Compound	Case	Theory	Remark	Shortest Sb–X distance (X = any atom) [Å]
an extra Sb atom in hydrogenated amorphous silicon nitride (SiN:H) with 20% H	charge +1, mean over cells' lowest sites	r2SCAN	this method missed its lab check; the glass is a bond-switching model; the guest binds to a flaw of the glass in some cells	1.71